Simulation summary

Re<sub>3</sub>B [Cmcm, orthorhombic], at 9 GPa by AM05 => mean density of states in a window of roughly ±0.2 eV centred on E<sub>F</sub> 0.534 states/eV per atom
Sc2AgTiN4 [P-6m2] by DFT-PBEsol => mean density of states in a window of roughly ±0.2 eV centred on E<sub>F</sub> 0.196 states/eV per atom